Calculations on Be4SeTe3 [P-4m2] with DFT (PBEsol) yield a Debye temperature from elastic constants of 352.5 K.
With HSEsol, we obtain for Ta2AuAl [P4/mmm] a Debye temperature from elastic constants of 313.3 K.
With HSE06 hybrid DFT, we obtain for CaAl2Se4 [I-4] a Debye temperature from elastic constants of 201.1 K.
With DFT (PBEsol), we obtain for MgCd2ZnO4 [Pm] a Debye temperature from elastic constants of 306.1 K.